[PBE] Ag₄In (P-6m2, no. 187), (0001) plane strained biaxially by +3.6%: DOS within ~0.2 eV of E_F = 0.263 states/eV per atom
[optB88-vdW] In₄B₄As₃Sb₅ (Pmm2, no. 25), +1.5% [100] uniaxial strain: DOS within ~0.4 eV of E_F = 0.157 states/eV per atom
[MACE-MPA-0+D3(BJ) (machine-learned potential)] ZnScAlO₄ (R3m, no. 160): bulk modulus = 156 GPa
[PET-OMat-S (machine-learned potential)] RuMoCN (P-6m2, no. 187): V/N = 10 Å^3/atom
[PBE] CdMnTe₂ (R3m, no. 160), -2.25% [11-20] uniaxial strain (remark: not the ground state): magnetic moment = 1.2 Bohr magnetons per atom
[PBEsol] NaSi₂N₃ (Cmc2₁, no. 36), -2.4% [010] uniaxial strain, lateral dimensions fixed (remark: without LO-TO splitting): highest phonon wavenumber at q = 0 (without LO–TO splitting) = 1118 cm-1
[PBE] HfZr2MoO8 (P-4m2): enthalpy of formation = -2.9 eV/atom
[GW (G0W0@PBE)] NaLiSe (F-43m, no. 216), (001) plane strained biaxially by -0.75%: calculated minimum direct band gap = 4.115 eV